DFT results

Calculations on a surface Zn atom (bonded to 4 O; 1.3 Å below the adsorbate-free surface's top heavy atom; one of 3 alike) beside reacted HCOOH (split into OH (on Zn) and CHO (on O and Zn)) on hydroxylated wurtzite ZnO(0001), with 5.6 bridging OH per nm² (coverage 0.92 per nm²) with r2SCAN+rVV10 (remark: the slab has an unscreened polarization field; other products may be lower) yield a shortest Zn–O bond length of 1.94 angstrom and a maximum Zn–O bond length of 2.06 angstrom.